Calculated properties

reconstructed amorphous Si₃N₄ with NH₂ and NH, plus 1.7 HF per nm², recoil ejection of Si(NH2)2 from the surface, individual trajectory after a 13.83 eV surface-normal kick toward the vacuum on Si(NH₂)₂ as a whole, linked to the slab by 2 Si–N bonds, its Si located 1.98 Å below the uppermost atom, 1.16 nm² cell at 0 K
functional: r2SCAN molecular dynamics
remark: a learned potential made the glass
maximum retarding force on the recoiling Si(NH₂)₂ fragment: 8.01 eV/Å
outward z-displacement of Si(NH₂)₂ at the point of maximum force: 0.850 Å
emission angle θ with respect to the surface normal as the Si(NH₂)₂ comes clear: 15 deg
lateral center-of-mass kinetic energy of Si(NH₂)₂ upon detachment from the surface: 0.04 eV
internal kinetic energy E_kin,int of Si(NH₂)₂ on clearing the surface: 0.96 eV
instantaneous kinetic energy of the substrate atoms as the Si(NH₂)₂ breaks clear: 3.05 eV